Calculated properties

We ran r2SCAN on CoIrP₄ (P2₁, monoclinic) and found that its ΔHf is -0.64 eV per atom.
We ran r2SCAN+rVV10 on BaCa₂Ru₂O₇ (Cmc2₁, orthorhombic) and found that its ΔHf is -2.27 eV per atom.
We ran r2SCAN+rVV10 on CsSc₁₆Hf₆Te₃₆ (R3, rhombohedral) and found that its ΔHf is -1.26 eV per atom.
When Fe₅O₈ (P2₁/c, monoclinic) is calculated with r2SCAN+U, the ΔHf is -1.56 eV per atom.
When PtGe2 (Fm-3m) is calculated with r2SCAN, the ΔHf is -0.28 eV per atom.
When La₂Th (R-3m, rhombohedral) (NM calculation) is calculated with r2SCAN+rVV10, the ΔHf is 0.01 eV per atom.
We ran HSE06 on rock-salt GaN and found that its ΔHf is -0.08 eV per atom. When GaN (P63mc) is measured, the formation enthalpy is -37.7 kcal/mol, or -0.817 eV/atom (standard heat of formation extracted from N2 equilibrium pressure curve, equilibrium N2 pressure).
When Pb4Fe3O8Cl (P4/mbm) is calculated with r2SCAN+U, the ΔHf is -1.51 eV per atom.